DFT results

Within r2SCAN, GeSi3C3Sn (P3m1, #156) (-3% strain along the [0001] axis, no transverse cell relaxation) is found to have a density of states within about 0.4 eV of the Fermi level of 0.100 states/eV per atom and a uniaxial stress, positive in tension of -11.87 GPa. Within r2SCAN, Cu4ZnCdAl2Te8 (Amm2, #38) ((001) plane strained biaxially by +1%) is found to have a density of states within about 0.4 eV of the Fermi level of 0.493 states/eV per atom, an energy relative to the unstrained cell of 0.960 meV/atom and a mean in-plane stress, positive in tension of 0.429 GPa. Within SCAN+rVV10, Mg2Ni10As3P (C2, #5) is found to have a density of states within about 0.4 eV of the Fermi level of 0.581 states/eV per atom. Zr3TiSe4 (Fdd2) (-0.8% biaxial strain in the (100) plane) was studied in r2SCAN, where its density of states within about 0.4 eV of the Fermi level equals 0.475 states/eV per atom, its energy relative to the unstrained cell equals 1.572 meV/atom and its mean in-plane stress, positive in tension equals -1.589 GPa. Within PBEsol, SrPbHfNbO6 (P4/nmm, #129) is found to have a density of states within about 0.4 eV of the Fermi level of 0.346 states/eV per atom. Within PBEsol, Y6NbS12 (R-3, #148) is found to have a density of states within about 0.4 eV of the Fermi level of 0.458 states/eV per atom. PbCdSn2Se4 (Fmmm, #69) was studied in TM, where its density of states within about 0.4 eV of the Fermi level equals 0.090 states/eV per atom. Within PBEsol, InSb (Cmcm) (-1% biaxial strain in the (100) plane) is found to have a density of states within about 0.4 eV of the Fermi level of 0.374 states/eV per atom, an energy relative to the unstrained cell of 2.139 meV/atom and a mean in-plane stress, positive in tension of -1.397 GPa. Zn2SnAs3 (Cc) was studied in r2SCAN, where its density of states within about 0.4 eV of the Fermi level equals 0.383 states/eV per atom. MgCoNi3O8 (R-3m, #166) ((11-20)-plane biaxial strain: +3%, cell clamped out of plane) was studied in r2SCAN, where its density of states within about 0.4 eV of the Fermi level equals 0.666 states/eV per atom, its energy relative to the unstrained cell equals 14.58 meV/atom and its mean in-plane stress, positive in tension equals 7.287 GPa. Within PBEsol, Ti4Ag3Au5 (Imm2, #44) is found to have a density of states within about 0.4 eV of the Fermi level of 0.435 states/eV per atom. Within PBEsol, WNbCN (P4/mmm, #123) (with the lattice vectors of CrNbCN) is found to have a density of states within about 0.4 eV of the Fermi level of 0.472 states/eV per atom. Within vdW-DF2, Fe2CoPt3 (Cmmm, #65) (P = 10 GPa) is found to have a density of states within about 0.4 eV of the Fermi level of 0.986 states/eV per atom, a spin polarisation near the Fermi level of -34.06 % and a largest spin moment on one atom of 2.822 μB. Lu2Br5 (P21/m) (+3% uniaxial strain along [010], other dimensions held) was studied in rVV10 (remark: doubtful: the average over energy may be far from the value at the Fermi level itself, and can even change the other way), where its density of states within about 0.4 eV of the Fermi level equals 0.373 states/eV per atom. PdNi6Si4 (P3m1, #156) was studied in r²SCAN-L, where its density of states within about 0.4 eV of the Fermi level equals 0.503 states/eV per atom. Within OFR2, PdFe8Pt3 (P2/m) is found to have a density of states within about 0.4 eV of the Fermi level of 0.867 states/eV per atom, a spin polarisation near the Fermi level of -49.67 % and a largest spin moment on one atom of 2.874 μB. Ta6NbWC4N4 (Fmm2) was studied in r²SCAN+SOC, where its density of states within about 0.4 eV of the Fermi level equals 0.422 states/eV per atom. Cd3Zn3SeTe5 (P2/m, #10) (P = 6 GPa) was studied in PBEsol, where its density of states within about 0.4 eV of the Fermi level equals 0.358 states/eV per atom. CaCu4SbAs (Cmmm, #65) (P = 12 GPa) was studied in PBEsol+SOC, where its density of states within about 0.4 eV of the Fermi level equals 0.235 states/eV per atom. Within WC, NbCu2CoAl2 (Pmma) is found to have a density of states within about 0.4 eV of the Fermi level of 0.580 states/eV per atom. Within WC, As3Se3O (P6_3/m, #176) (remark: doubtful) is found to have a density of states within about 0.4 eV of the Fermi level of 0.246 states/eV per atom. Zr3NbMg2C2 (P-6m2, #187) was studied in r2SCAN, where its density of states within about 0.4 eV of the Fermi level equals 0.624 states/eV per atom and its energy relative to the P3m1 order with 17% unlike pairs equals -6.695 meV/atom. Within PBEsol, Ta3Nb2CrC6 (P3m1, #156) is found to have a density of states within about 0.4 eV of the Fermi level of 0.400 states/eV per atom, a spin polarisation near the Fermi level of 15.48 % and a largest spin moment on one atom of 1.645 μB. Within PBEsol, Fe13Ni (Amm2, #38) ((100) plane strained biaxially by +0.75%) (remark: doubtful) is found to have a density of states within about 0.4 eV of the Fermi level of 1.201 states/eV per atom, a spin polarisation near the Fermi level of 4.93 %, a largest spin moment on one atom of 1.659 μB, an energy relative to the unstrained cell of 2.223 meV/atom and a mean in-plane stress, positive in tension of 4.559 GPa. Within PBEsol, ZrMn2Pd9 (P4/mmm, #123) (+2.4% strain along the [100] axis, no transverse cell relaxation) is found to have a density of states within about 0.4 eV of the Fermi level of 0.752 states/eV per atom, a spin polarisation near the Fermi level of 9.02 %, a largest spin moment on one atom of 3.854 μB, an energy relative to the unstrained cell of 6.091 meV/atom and a uniaxial stress, positive in tension of 5.512 GPa. Within r2SCAN, Mn3TeO8 (P2, #3) is found to have a density of states within about 0.4 eV of the Fermi level of 0.201 states/eV per atom, a spin polarisation near the Fermi level of 99.59 % and a largest spin moment on one atom of 3.652 μB. Within PBEsol, Fe5Co6Ga (Cmmm, #65) is found to have a density of states within about 0.4 eV of the Fermi level of 0.767 states/eV per atom, a spin polarisation near the Fermi level of -57.56 % and a largest spin moment on one atom of 2.778 μB. Within MS-PBEl, HfZr7C4N (R3m, #160) is found to have a density of states within about 0.4 eV of the Fermi level of 0.358 states/eV per atom. Within HSE06, Ti8C2N3 (C2/m, #12) (P = 12 GPa) is found to have a density of states within about 0.4 eV of the Fermi level of 0.355 states/eV per atom. Ga3B4N4P3 (R3m, #160) (with the lattice vectors of Al3B4N4P3) was studied in rev-vdW-DF2, where its density of states within about 0.4 eV of the Fermi level equals 0.105 states/eV per atom. Within r2SCAN, Sc6Ru4CuAu (I4/mmm) (+3% shear strain between [100] and [001]) is found to have a density of states within about 0.4 eV of the Fermi level of 0.462 states/eV per atom, an energy relative to the unstrained cell of 2.643 meV/atom and a shear stress of 1.635 GPa. Within TASK, TiW3S7Te (P3m1, #156) is found to have a density of states within about 0.4 eV of the Fermi level of 0.153 states/eV per atom.